We ran rev-vdW-DF2//r²SCAN+rVV10 on the reaction O-H* + Ru(EtCp)2 → O-Ru(EtCp)* + EtCpH (Ru(EtCp)2 = bis(ethylcyclopentadienyl)ruthenium) at a full inhibitor layer of trimethoxy(propyl)silane (bound by Si(nPr)(OMe)3 + H* → SiC5H13O2* + CH4O; 2.0 per nm²), less one molecule per cell, on amorphous WO3 with 4.1 OH per nm² (a model of tungsten's native oxide) (1.46 nm² cell) (remark: not checked against measurements; from a constrained structure, not a true saddle; one patch of a glass that a learned potential made) and found that its transition-state level, with the zero of energy at the separated reactants is 0.15 eV, its activation barrier from the adsorbed state is 1.15 eV and its change in transition-state energy due to the inhibitor (inhibited − uninhibited, most favorable site on each) is 0.15 eV.

We ran optB88-vdW//r²SCAN+rVV10 on the reaction O-H* + HfI4 → O-HfI3* + HI at a full inhibitor layer of butanethiol (bound by BuSH + OH* → C4H9S* + H2O; 3.3 per nm²) on amorphous HfO2 with 6.7 OH per nm² (1.19 nm² cell) (remark: not checked against measurements; one patch of a glass that a learned potential made) and found that its transition-state level, with the zero of energy at the separated reactants is 0.13 eV, its activation barrier from the adsorbed state is 1.38 eV, its change in transition-state energy due to the inhibitor (inhibited − uninhibited, most favorable site on each) is 2.10 eV, its reaction energy before product desorption, relative to the separated reactants is -0.09 eV and its reaction energy between isolated reactants and isolated products is 0.13 eV.

When the reaction MoO2Cl2 → MoO2Cl* + Cl* at a full inhibitor layer of butylphosphonic acid (bound by BuPO3H2 → PC4H10O3* + ½ H2; 5.6 per nm²), less one molecule per cell, on clean (100)-oriented TiN surface (1.78 nm² cell) is calculated with rev-vdW-DF2//r²SCAN+rVV10 (remark: not checked against measurements), the transition-state level, with the zero of energy at the separated reactants is 0.60 eV, the change in transition-state energy due to the inhibitor (inhibited − uninhibited, most favorable site on each) is 3.85 eV and the reaction energy before product desorption, relative to the separated reactants is 0.19 eV.

When the reaction N-H* + Ru(dmpd)2 → N-Ru(dmpd)* + Hdmpd (Ru(dmpd)2 = bis(2,4-dimethylpentadienyl)ruthenium) at a full inhibitor layer of acetic acid (bound by AcOH + NH2* → C2H3O2* + NH3; 4.3 per nm²), less one molecule per cell, on non-crystalline Si3N4 with 4.3 surface NH2 and 4.3 surface NH per square nanometer (1.16 nm² cell) is calculated with ωB97M-V//r²SCAN+rVV10 (remark: not checked against measurements; a spectator ligand has slipped on or left its metal; its edge-sharing tetrahedra may be unusually reactive; one patch of a glass that a learned potential made; the slab has a lower form), the transition-state level, with the zero of energy at the separated reactants is 2.30 eV, the activation barrier from the adsorbed state is 3.37 eV, the change in transition-state energy due to the inhibitor (inhibited − uninhibited, most favorable site on each) is 1.73 eV and the reaction energy before product desorption, relative to the separated reactants is 1.18 eV.

We ran optB88-vdW//r²SCAN+rVV10 on the reaction O-H* + Hf(NMe2)4 → O-Hf(NMe2)3* + HNMe2 (Hf(NMe2)4 = tetrakis(dimethylamido)hafnium) at a full inhibitor layer of ethanol (bound by EtOH + OH* → C2H5O* + H2O; 3.4 per nm²) on a-MoO3 with 4.1 OH/nm² (Mo native oxide model) (1.46 nm² cell) (remark: not checked against measurements; from a constrained structure, not a true saddle; may be too low, as electrons probably enter the slab's coarsely sampled conduction band; one patch of a glass that a learned potential made) and found that its transition-state level, with the zero of energy at the separated reactants is -1.27 eV.

We ran rev-vdW-DF2//r²SCAN+rVV10 on the reaction O-[C4H12NSi]* + WF6 → O-WF5* + [C4H12NSi]F at a full inhibitor layer of bis(dimethylamino)dimethylsilane (bound by SiMe2(NMe2)2 + H* → SiC4H12N* + C2H7N; 1.8 per nm²) on amorphous Al2O3 with 7.2 OH per nm² (1.11 nm² cell) (remark: not checked against measurements; an unconfirmed saddle; one patch of a glass that a learned potential made; the slab has a lower form) and found that its transition-state level, with the zero of energy at the separated reactants is 1.07 eV and its activation barrier from the adsorbed state is 1.37 eV.

We ran r²SCAN+rVV10 on the reaction [C5H13O2Si]* + Hf(NMe2)4 → NMe2* + [C5H13O2Si]Hf(NMe2)3* (Hf(NMe2)4 = tetrakis(dimethylamido)hafnium) at a full inhibitor layer of trimethoxy(propyl)silane (bound by Si(nPr)(OMe)3 → SiC5H13O2* + CH2O* + ½ H2; 2.0 per nm²) on bare Mo(110) slab (1.54 nm² cell) (remark: not checked against measurements; an unconfirmed saddle) and found that its transition-state level, with the zero of energy at the separated reactants is 1.58 eV and its activation barrier from the adsorbed state is 2.37 eV.

We ran r²SCAN on r²SCAN+rVV10 geometries on the reaction Si-O + NH3 → Si-NH2 + H-O of one molecule with one Si-O bond in SiOₓ glass (x = 1.75, simulated as Si40O70) (at one 1.63 Å bond picked for a low product, with the attacked Si bonded to 4 O, and the leaving O to 2 Si at an angle of 139° to the bond) (remark: barely checked against measurements; the glass is a bond-switching model; probably about 0.2 eV too low, to judge by coupled cluster on molecules) and found that its ΔE‡ (relative to the separated gas molecule and glass) is 0.80 eV and its reaction barrier measured from the molecule's most stable state beside the bond is 0.99 eV.

We ran optB88-vdW//r²SCAN+rVV10 on the reaction [C4H9S]* + AlMe3 → Me* + [C4H9S]AlMe2 (AlMe3 = trimethylaluminium) at a full inhibitor layer of butanethiol (bound by BuSH → C4H9S* + ½ H2; 5.7 per nm²) on bare Ru(0001) slab (1.57 nm² cell) (remark: not checked against measurements; from a constrained structure, not a true saddle; the top may be a constrained point on the way into the layer) and found that its transition-state level, with the zero of energy at the separated reactants is 1.57 eV.

When the reaction RuCpEt(CO)2 → Ru(C5H5)Et(CO)* + CO (RuCpEt(CO)2 = dicarbonyl(cyclopentadienyl)(ethyl)ruthenium) at a full inhibitor layer of (dimethylamino)trimethylsilane (bound by SiMe3(NMe2) + H* → SiC3H9* + C2H7N; 2.8 per nm²) on amorphous SiO2 with 4.1 OH per 100 Å² of surface (1.45 nm² cell) is calculated with HSE06-D3(BJ)//r²SCAN+rVV10 (remark: not checked against measurements; from a constrained structure, not a true saddle; one patch of a glass that a learned potential made; the slab has a lower form), the transition-state level, with the zero of energy at the separated reactants is 4.23 eV, the activation barrier from the adsorbed state is 4.85 eV and the change in transition-state energy due to the inhibitor (inhibited − uninhibited, most favorable site on each) is 2.93 eV.

When the reaction AlMe3 → AlMe2* + Me* (AlMe3 = trimethylaluminium) at a full inhibitor layer of aniline (bound by aniline → C6H6N* + ½ H2; 2.0 per nm²), less one molecule per cell, on bare W(110) slab (1.48 nm² cell) is calculated with rev-vdW-DF2//r²SCAN+rVV10 (remark: not checked against measurements), the transition-state level, with the zero of energy at the separated reactants is -1.73 eV, the activation barrier from the adsorbed state is 0.15 eV and the reaction energy before product desorption, relative to the separated reactants is -2.38 eV.

When the reaction Si-C + HF → Si-F + H-C of one molecule with one Si-C bond in SiCO glass without hydrogen (carbon content 9 at.%, represented by Si42C10O64) (at one 1.89 Å bond picked as typical, with the attacked Si bonded to 2 O and 2 C, and the leaving C to 4 Si at angles of 82°, 112° and 120° to the bond) is calculated with r²SCAN on r²SCAN+rVV10 geometries (remark: barely checked against measurements; the glass is a bond-switching model; probably about 0.2 eV too low, to judge by coupled cluster on molecules), the ΔE‡ (relative to the separated gas molecule and glass) is 2.03 eV and the reaction barrier measured from the molecule's most stable state beside the bond is 2.26 eV.